First-principles data

When Ni₂SeTe in P3̄m1 (on the lattice of Cr2SeTe) is calculated with PW91, the degree of spin polarisation around E_F is -4.74 % and the largest single-site spin moment (m_max) is 0.857 μ_B.
When FeS in P63/mmc is calculated with rev-vdW-DF2, the enthalpy of formation is -0.44 eV/atom. Experimentally, FeS (α, P-62c) has a formation enthalpy of -95.06 kJ/mol (298.15 K).